{"compound": "Co1 Ir12 Ru3", "space_group": "P4/mmm", "method": "r2SCAN", "formation energy per atom [eV per atom]": -0.03}
{"compound": "F6 Fe1 Ra1", "space_group": "C2/m", "method": "r2SCAN+U", "E_above_hull [meV/atom]": 0.0, "crystal density [g cm⁻³]": 5.55, "ΔHf (incl. SOC) [eV per atom]": -2.962}